First-principles data

methylated a-SiO2 representing SiOCH, with surface densities of 2.8 nm⁻² for Si-CH3 and 1.4 nm⁻² for OH, bis(ethylcyclopentadienyl)ruthenium adsorbed on a full inhibitor layer of (diethylamino)trimethylsilane (bound by SiMe3(NEt2) + H* → SiC3H9* + C4H11N; 0.7 per nm²), 10 Pa gas pressure, 1.45 nm² cell; transition-state theory on r²SCAN+rVV10 (remark: not checked against measurements; one patch of a glass that a learned potential made; the slab may have a lower form; with estimated vibrations); base-10 logarithm of the equilibrium fractional coverage of the intact adsorbate at 250 °C, without reactions -7.9